Computed values

low-density non-crystalline InGaZnO4 (mass density 5.53 g/cm³), Ga atom (neighbours O at 1.83, 1.83, 1.84 and 1.85 Å; nearest metal In at 3.04 Å; 4.77 Å from the defect) at an O vacancy (charge +1; the missing O was bonded to 1 Ga and 2 Zn; nearest metals Ga at 1.6 Å, Zn at 1.9 Å, Ga at 3.0 Å, Zn at 3.2 Å and Ga at 3.7 Å) by HSE06 on r2SCAN geometries (remark: not checked against measurements; a learned potential made the glass; this method's Ga and In couplings were 30 to 70% too small in two measured radicals; the isotropic part lacks core polarization; this form is never the stable one in HSE06) → isotropic hyperfine parameter for ⁶⁹Ga 22.7 MHz, smallest-magnitude principal value of the ⁶⁹Ga hyperfine tensor 21.0 MHz, intermediate-magnitude principal value of the ⁶⁹Ga hyperfine tensor 21.2 MHz, largest-magnitude principal component of the gallium-69 hyperfine interaction 25.9 MHz
amorphous Ga2O3, Ga atom (neighbours O at 1.81, 1.83, 1.86 and 1.91 Å; nearest metal Ga at 3.02 Å; 2.25 Å from the defect) at an O vacancy (charge +1; the missing O was bonded to 3 Ga; nearest metals Ga at 1.9 Å, Ga at 2.3 Å, Ga at 2.5 Å, Ga at 2.7 Å and Ga at 2.9 Å) by LAK on r2SCAN geometries (remark: not checked against measurements; a learned potential made the glass; the structure isn't a minimum in HSE06; the isotropic part lacks core polarization; this form is never the stable one in HSE06) → isotropic hyperfine parameter for ⁶⁹Ga 39.9 MHz, smallest-magnitude principal value of the ⁶⁹Ga hyperfine tensor 37.7 MHz, intermediate-magnitude principal value of the ⁶⁹Ga hyperfine tensor 38.0 MHz, largest-magnitude principal component of the gallium-69 hyperfine interaction 44.0 MHz